Computed values

ordered Cs2K0.5Li0.5GaF6 [No. 166]; r²SCAN; hole Fröhlich coupling constant: 34.8
BaY2O4 [No. 62]; r²SCAN; hole Fröhlich coupling constant: 4.90; hole polaron binding energy: 339 meV
anorthite (CaAl2Si2O8) [No. 2]; r²SCAN; hole Fröhlich coupling constant: 14.6
Sr3Sc2O5Se [P4/mmm]; r²SCAN; hole Fröhlich coupling constant: 8.40
NdZnSbO [No. 129]; r²SCAN; hole Fröhlich coupling constant: 1.01; hole polaron binding energy: 32 meV
ErMoO4Br [No. 2]; r²SCAN; hole Fröhlich coupling constant: 7.19
Y3ONS2 [No. 12]; r²SCAN; hole Fröhlich coupling constant: 2.22; hole polaron binding energy: 121 meV; m* (hole polaron): 2.2 m_e
Y2(SO4)3 [R-3c]; r²SCAN; hole Fröhlich coupling constant: 11.4
ordered W0.75Mo0.25Se2 [No. 187]; r²SCAN+rVV10 and r²SCAN; hole Fröhlich coupling constant: 0.023; hole polaron binding energy: 0.76 meV; m* (hole polaron): 1.0 m_e